{"compound": "antiferrodistortive SrTiO3", "system": "Rh_Ti defect, charge 0, spin 1/2, about C1 symmetry, nucleus: Sr with 12 O at 2.64 to 2.88 Å, 3.36 Å from the atom with the most spin", "method": "PBEsol on HSE06 geometries", "remark": "some of the distortion may be the host's own; the isotropic part lacks core polarization", "strontium-87 Fermi-contact hyperfine coupling [MHz]": -0.73, "b(⁸⁷Sr) (hyperfine convention A∥ = a + 2b) [MHz]": -0.24}
{"compound": "monoclinic HfO2", "space_group": "P21/c", "system": "Nb on Hf's site next to Sr on Hf's site, charge 0, spin 1/2, about C1 symmetry, nucleus: Sr with 7 O at 2.33 to 2.47 Å, part of the defect, 2.37 Å from the atom with the most spin", "method": "r²SCAN on HSE06 geometries", "remark": "this charge is never the stable one; the isotropic part lacks core polarization", "strontium-87 Fermi-contact hyperfine coupling [MHz]": -21.6, "b(⁸⁷Sr) (hyperfine convention A∥ = a + 2b) [MHz]": -5.68}
{"compound": "HfZrO4", "space_group": "Pc", "system": "F on O's site next to Sr on Hf's site, polar orthorhombic phase, Hf and Zr in alternate (001) planes, charge 0, spin 1/2, on the O site with 2 Hf and 1 Zr at a mean 2.11 Å, about C1 symmetry, nucleus: Sr with 1 F at 2.25 Å and 7 O at 2.31 to 3.13 Å, part of the defect, 4.67 Å from the atom with the most spin", "method": "HSE", "remark": "this charge is never the stable one; the defect's images may have set the spin's place; the isotropic part lacks core polarization", "strontium-87 Fermi-contact hyperfine coupling [MHz]": -4.19, "b(⁸⁷Sr) (hyperfine convention A∥ = a + 2b) [MHz]": -2.54}